Simulation summary

HfRhPtZn (I-4m2), neutral platinum-on-zinc antisite defect, supercell of 32 atoms
functional: PBEsol
electronic density of states near the Fermi level (within about 0.4 eV): 0.315 states/eV per atom

ZrCu2Ga (P63/mmc)
functional: r²SCAN
electronic density of states near the Fermi level (within about 0.4 eV): 0.408 states/eV per atom

ScNi2Ag (P4/mmm), Lu substituting for Sc, 25% Lu
functional: v2-sregTM
remark: doubtful: differences from other cells or methods may come from unequal k-meshes, smearings or other settings
electronic density of states near the Fermi level (within about 0.4 eV): 0.420 states/eV per atom

C14 ZrV2, vanadium-site titanium (site 2 of 2), substitution level 1/24
functional: PBEsol
electronic density of states near the Fermi level (within about 0.4 eV): 1.586 states/eV per atom

Cr2CoB2 (P4/mbm), neutral boron vacancy, supercell of 40 atoms
functional: HISS
remark: doubtful: the cells may be in different spin or electronic states, so their differences needn't come from the stated change
electronic density of states near the Fermi level (within about 0.4 eV): 0.142 states/eV per atom
spin polarization near the Fermi level: -8.81 %
net μ_spin per cell: 44.38 Bohr magnetons
maximum site-projected spin moment: 2.509 Bohr magnetons

Cu6InGa (P-6m2), neutral indium-on-copper antisite defect (site 1 of 2), supercell of 24 atoms
functional: LDA
electronic density of states near the Fermi level (within about 0.4 eV): 0.294 states/eV per atom

HfCoNi4 (F-43m), nickel-site gold, substitution level 1/16
functional: HISS
electronic density of states near the Fermi level (within about 0.4 eV): 0.311 states/eV per atom
spin polarization near the Fermi level: 9.82 %
net μ_spin per cell: 14.23 Bohr magnetons
maximum site-projected spin moment: 1.913 Bohr magnetons

TiZn (P4/mmm), titanium-site tantalum, substitution level 1/16
functional: HSE06
electronic density of states near the Fermi level (within about 0.4 eV): 0.677 states/eV per atom

LuVO3 perovskite
functional: vdW-DF2
electronic density of states near the Fermi level (within about 0.4 eV): 0.471 states/eV per atom
spin polarization near the Fermi level: 99.97 %
maximum site-projected spin moment: 1.766 Bohr magnetons
lab value: ordered moment 1.18 μB (distorted perovskite, for V, 4.2 K, neutron diffraction)

Y2IrNi (Fm-3m)
functional: r²SCAN
electronic density of states near the Fermi level (within about 0.4 eV): 0.526 states/eV per atom

TaNbVN3 (P3m1)
functional: WC
electronic density of states near the Fermi level (within about 0.4 eV): 0.180 states/eV per atom

Zr2Si (I4/mcm), zirconium-site vanadium, substitution level 1/16
functional: HSE06
electronic density of states near the Fermi level (within about 0.4 eV): 0.382 states/eV per atom

BaIrRhB2 (I-4m2), neutral native barium interstitial, supercell of 25 atoms
functional: LDA
electronic density of states near the Fermi level (within about 0.4 eV): 0.373 states/eV per atom

RhNi3Ge4 (Pm), neutral rhodium vacancy, supercell of 32 atoms
functional: r²SCAN+rVV10
electronic density of states near the Fermi level (within about 0.4 eV): 0.304 states/eV per atom

Ag7Al (P4/mmm), aluminum-site zinc, substitution level 1/4
functional: r²SCAN+rVV10
remark: doubtful
electronic density of states near the Fermi level (within about 0.4 eV): 0.284 states/eV per atom

Pd3CuO6 (R3)
functional: PBEsol
electronic density of states near the Fermi level (within about 0.4 eV): 0.538 states/eV per atom

Hf3ZrCN3 (Pm-3m)
functional: r²SCAN
electronic density of states near the Fermi level (within about 0.4 eV): 0.273 states/eV per atom

HfZrTa2Se8, neutral Se vacancy (next to 1 Ta and 2 Zr) in a sheet, 36-atom cell
functional: r²SCAN
electronic density of states near the Fermi level (within about 0.4 eV): 0.292 states/eV per atom

Zr3AlC2 MAX phase (P63/mmc)
functional: PBEsol
electronic density of states near the Fermi level (within about 0.4 eV): 0.320 states/eV per atom

L21 Co2FeSi, iron-site indium, substitution level 1/8
functional: HSE06
electronic density of states near the Fermi level (within about 0.4 eV): 0.119 states/eV per atom
spin polarization near the Fermi level: 95.17 %
net μ_spin per cell: 43 Bohr magnetons
maximum site-projected spin moment: 3.292 Bohr magnetons

Y8InSn5 (I-4)
functional: optB86b-vdW
electronic density of states near the Fermi level (within about 0.4 eV): 0.607 states/eV per atom

Pt7Ag (Fm-3m), neutral silver-on-platinum antisite defect (next to 12 Pt), supercell of 32 atoms
functional: HSE06
electronic density of states near the Fermi level (within about 0.4 eV): 0.849 states/eV per atom

Ti10SiGe (C2/m)
functional: AM05
electronic density of states near the Fermi level (within about 0.4 eV): 1.309 states/eV per atom

CaCu6Si2 (P4/mmm), neutral Ca-on-Si antisite, 36-atom cell
functional: PBEsol
electronic density of states near the Fermi level (within about 0.4 eV): 0.343 states/eV per atom

Nb6Mo5Ru (Immm)
functional: r²SCAN+D3(BJ)-ATM
electronic density of states near the Fermi level (within about 0.4 eV): 0.574 states/eV per atom

Ir3B2 (Fdd2), neutral iridium-on-boron antisite defect, supercell of 30 atoms
functional: r²SCAN+SOC
electronic density of states near the Fermi level (within about 0.4 eV): 0.531 states/eV per atom

MgZr4Zn (P4/mmm)
functional: r²SCAN
remark: doubtful: it relaxed to a cell whose proportions differ from the given one's by over 8%
electronic density of states near the Fermi level (within about 0.4 eV): 0.842 states/eV per atom

TaWMo5 (I4mm), neutral molybdenum vacancy (site 5 of 5), supercell of 35 atoms
functional: r²SCAN
electronic density of states near the Fermi level (within about 0.4 eV): 0.548 states/eV per atom

Ca3Zn2Ga9 (C2/m)
functional: optB88-vdW
electronic density of states near the Fermi level (within about 0.4 eV): 0.338 states/eV per atom

Sr2Pt3Zn6 (P-62m)
functional: SG4
electronic density of states near the Fermi level (within about 0.4 eV): 0.382 states/eV per atom

BaCu2In (R-3m), indium-site cadmium, substitution level 1/8
functional: HSE06
electronic density of states near the Fermi level (within about 0.4 eV): 0.453 states/eV per atom

W2MoReS8 (Imm2)
functional: r²SCAN
electronic density of states near the Fermi level (within about 0.4 eV): 0.232 states/eV per atom